First-principles data

PET-MAD-S 1.6 (machine-learned potential) run on Sc2Ge2Se5 [P-3m1] (remark: doubtful: it includes the strain energy of another functional's geometry) finished: formation enthalpy = -1.11 eV per atom
PBE+D3(BJ) run on Mo4S5Se3 [P3m1], +1.2% biaxial strain in the (0001) plane finished: volume per atom = 18.5 A^3/atom
r2SCAN run on Au2HgSn [P-6m2] (remark: doubtful: it includes the strain energy of another functional's geometry) finished: formation enthalpy = -0.05 eV per atom
GFN1-xTB (tight binding) run on Mo3ReSe8 [Pmm2] (remark: doubtful: it relaxed to a cell whose proportions differ from the given one's by over 8%) finished: lowest zone-center optical phonon frequency (negative if imaginary) = 12.16 cm^-1
r2SCAN run on W3MoGeSi7 [Pm], (010)-plane biaxial strain: -2% finished: cell parameter a = 4.448 Å, cell length b = 4.595 Å, length of lattice vector c = 7.732 Å, density = 9.634 g/cm^3, mean NN distance = 2.543 Å, d_min(Ge–first shell) = 2.572 Å
r2SCAN run on Fe4S2TeSe [P-6m2] finished: DOS within ~0.2 eV of E_F = 0.847 states/eV per atom
HSE06@PBE run on cubic SrSnO3 [Pm-3m] finished: computed bandgap energy = 3.17 eV [expt.: SrSnO3 (orthorhombic perovskite, Pnma): band gap = 4.27 eV (indirect)]
vdW-DF-cx run on CdZnSc4O8 [F-43m] finished: m_e* = 0.38 m_0